Task: estimate the HISS result for a neutral Zr-on-Pt antisite (ZrPt) in ZrPtPdIn in F-43m, No. 216 (periodic cell with 32 atoms).
Answer: DOS near EF (about ±0.4 eV) 0.463 states/eV per atom

Task: estimate the r²SCAN result for Y2IrPdC in P4/mmm, No. 123.
Answer: DOS near EF (about ±0.4 eV) 0.385 states/eV per atom

Q: What does GGA-PBEsol give for a substitutional Se impurity at the N site (SeN) in Ti2InN MAX phase (1 in every 8 substituted)?
A: The DOS near EF (about ±0.4 eV) is 0.565 states/eV per atom.

Task: estimate the AM05 result for O substituting for N (site 1 of 3) in ZrNb2N3 in P-6m2 (1 in 24).
Answer: DOS near EF (about ±0.4 eV) 0.304 states/eV per atom

Task: estimate the rVV10 result for a substitutional Zn impurity at the Si site (ZnSi) in NbSiSe in P4/nmm, No. 129 (1 in every 8 substituted).
Answer: DOS near EF (about ±0.4 eV) 0.449 states/eV per atom

Task: estimate the GGA-PBEsol result for a substitutional Ge impurity at the Si site (GeSi) (next to 8 Mn and 6 Si) in Mn3Si4 in I4/mmm, No. 139 (1 in every 20 substituted).
Answer: DOS near EF (about ±0.4 eV) 0.599 states/eV per atom, electron spin polarization in an energy window around EF -21.56 %, cell spin magnetic moment 3.197 μ_B and maximum local spin moment 0.565 μ_B

Task: estimate the r2SCAN+SOC result for a neutral Sn-on-Y antisite in Mg2YSnN in P4/mmm (30-atom cell).
Answer: DOS near EF (about ±0.4 eV) 0.142 states/eV per atom

Q: What does r2SCAN+rVV10 give for LaAuAgGe2 in I-4m2, No. 119?
A: The DOS near EF (about ±0.4 eV) is 0.253 states/eV per atom.

Q: What does GGA-PBEsol give for hcp Al in P63/mmc?
A: The DOS near EF (about ±0.4 eV) is 0.421 states/eV per atom.

Task: estimate the HSE result for a neutral native S interstitial (S_i) in In5S8 in I-4m2, No. 119 (periodic cell with 26 atoms).
Answer: DOS near EF (about ±0.4 eV) 0.010 states/eV per atom

Q: What does TM give for Mn28Co in I-43m, No. 217 (remark: doubtful)?
A: The DOS near EF (about ±0.4 eV) is 1.067 states/eV per atom, the electron spin polarization in an energy window around EF is 11.01 % and the maximum local spin moment is 3.422 μ_B.

Q: What does r²SCAN give for W substituting for Ta in Ta2Ni3Zn in P63/mmc (1 in 12)?
A: The DOS near EF (about ±0.4 eV) is 1.029 states/eV per atom.